Computed values

## tetragonal Sc₃PtNi₂ [No. 123], (110) slab, 9.0 Å thick film
DFT (r2SCAN) results
surface energy: 1.34 J/m²

## tetragonal Ta₂Ru₃Co₃ [No. 99], nickel at the cobalt position (next to 4 Co, 4 Ru and 4 Ta), substitution level 1/12
r2SCAN+rVV10 results
density of states within about 0.4 eV of the Fermi level: 0.984 states/eV per atom

## monoclinic Fe₂Ir [No. 12], (100) slab, 8.3 Å thick film
HISS results
work function: 4.11 eV

## monoclinic Mg₅Pd₆Sn [No. 10], (001) slab, 6.6 Å thick film
HSE03 results
computed band gap: 0.00 eV

## orthorhombic Pd₂NiTe₂ [No. 72], (010) slab, 5.6 Å thick film
hybrid DFT (HSE06) results
density of states within about 0.2 eV of the Fermi level: 0.473 states/eV per atom

## CdHg2Zn2Se5 [Imm2]
DFT-PBEsol results
energy of formation: -0.45 eV per atom

## W2S5O [C2/m]
DFT (r2SCAN) results
bulk modulus: 28 GPa

## CaCu2GaGe [Imm2]
r2SCAN+SOC results
computed band gap: 0.00 eV

## monoclinic Hf₂TiC₂ [No. 12], (100) slab, 9.5 Å thick film
DFT-PBEsol results
density of states within about 0.2 eV of the Fermi level: 0.634 states/eV per atom

## monoclinic KCr₃S₅ [No. 12], cadmium at the chromium position (site 1 of 4), substitution level 1/12
DFT (LDA) results
remark: not the ground state
computed gap between filled and empty levels: 0.000 eV

## tetragonal SrRuIrSi₂ [No. 119]
hybrid DFT (HSE06) results
remark: doubtful: it includes the strain energy of another functional's geometry
energy of formation: -0.91 eV per atom

## Ta4Nb2TiC7 [Cm], neutral C vacancy (site 7 of 7), 42-atom cell, from the pure elements
DFT-PBEsol results
defect formation energy: 0.42 eV